Calculated properties

Within r2SCAN, Nb2O9Pb4 in P63/m, No. 176 is found to have an average volume per atom of 16.2 Å3/atom.
Within r2SCAN, AuGa4Sb in R-3m, No. 166 is found to have a density of 7.560 g/cm3, a mean nearest-neighbour distance of 2.667 angstrom, a lattice parameter a of 4.347 angstrom, a lattice parameter c of 24.06 angstrom and an avg. 1NN shell distance (Ga site) of 2.836 angstrom.
Within r2SCAN+D3(BJ), C9H3Cl2NO2S in C2/c (at 1.5 GPa) is found to have an effective mass of electrons of 3.07 m0.
Within PBEsol, Ge4Si5C3 in Cm (at 4 GPa) is found to have a theoretical electronic band gap of 0.00 eV.
Within LDA, Hg3Pb2Se2Te3 in C2/m, No. 12 is found to have a DOS within ~0.2 eV of E_F of 0.130 states/eV per atom.
Within HSE06, La2YMn4Sn4 in Immm (remark: not the ground state) is found to have a magnetic moment of 1.57 Bohr magnetons per atom.
dialuminium titanium pentaoxide (Al2TiO5) in Pnnm, No. 58 was studied in rigid-ion Morse (force field), where its average volume per atom equals 11.8 Å3/atom.
Within SCAN, S2TiV in P-3m1, No. 164 (remark: doubtful: it includes the strain energy of another functional's geometry) is found to have a relative energy E_rel (reference: P-31m ordering) of -0.081 meV atom⁻¹.
Within BEEF-vdW, CrMo4Ni in P3m1, No. 156 (remark: doubtful: it includes the strain energy of another functional's geometry) is found to have a formation energy per atom of 0.40 eV/atom.
Within WC, CdPb4Se3Te2 in Cm, No. 8 (remark: doubtful: it includes the strain energy of another functional's geometry) is found to have a formation energy per atom of -0.46 eV/atom.
Within PET-OMAD-S (machine-learned potential), zinc monoxide (ZnO) in P3m1, No. 156 (+2.4% (0001) biaxial strain) is found to have a strain energy of 9.293 meV atom⁻¹ and a ⟨σ_∥⟩ (tension positive) of 5.170 GPa.
inverse perovskite InNSc3 (+1.5% [001] uniaxial strain) was studied in LDA, where its DOS within ~0.2 eV of E_F equals 0.446 states/eV per atom, its strain energy equals 2.531 meV atom⁻¹ and its stress along the uniaxial loading direction (positive for tension) equals 3.293 GPa.
ordered Hf0.75Ti0.25O2 in Cmmm, No. 65 was studied in PBEsol, where its average volume per atom equals 10.3 Å3/atom.
Within WC, C2Lu3 in P-3m1, No. 164 is found to have a theoretical electronic band gap of 0.00 eV.
Within r2SCAN, Pt2Si3 in P63/mmc (+1% biaxial strain in the (10-10) plane) is found to have a DOS within ~0.2 eV of E_F of 0.259 states/eV per atom, a strain energy of 2.562 meV atom⁻¹ and a ⟨σ_∥⟩ (tension positive) of 2.582 GPa.
Within PBEsol+U, InLa6Se8 in Fm-3m, No. 225 is found to have a theoretical electronic band gap of 0.00 eV.
dibarium trisilicate (Ba2Si3O8) in P21, No. 4 (+1.5% (001) biaxial strain) was studied in r2SCAN+D3(BJ)-ATM, where its lowest q = 0 optical phonon frequency ν_opt (minus sign if imaginary) equals 46.67 cm⁻¹.
Cu4Ni2Pd in P-1, No. 2 was studied in PBEsol+DMFT, where its long-time d-shell moment in the paramagnet (maximum over sites) equals 0.293 μB, its largest equal-time local magnetic moment of any d shell equals 0.998 μB and its m*/m_band equals 1.908.
H2O2U in R-3m, No. 166 was studied in r2SCAN+D3(BJ), where its formation energy per atom equals -1.59 eV/atom.
Within r2SCAN, Mg3LuSc2N3O3 in C2/m is found to have a B_0 of 181 GPa.
Co3Ni2Pt in I41/amd, No. 141 was studied in EAM (force field), where its average volume per atom equals 11.4 Å3/atom.
Within r2SCAN, In5LaLi in P4/mmm, No. 123 is found to have a c33 of 89.40 GPa, a c44 of 25.31 GPa, an isotropic Poisson ratio (VRH) of 0.259, a longitudinal wave velocity of the polycrystalline aggregate of 3.491 km/s, a polycrystalline shear wave velocity of 1.992 km/s and an elastic Debye temperature θ_D of 224.0 K.
Within EV93, FeGeIr2 in Fm-3m, No. 225 is found to have a magnetic moment of 0.93 Bohr magnetons per atom.
Within SevenNet-l3i5 (machine-learned potential), ordered Nb3In0.25Al0.75 in Pmmm, No. 47 (+0.75% [010] uniaxial strain) is found to have an average volume per atom of 18.1 Å3/atom.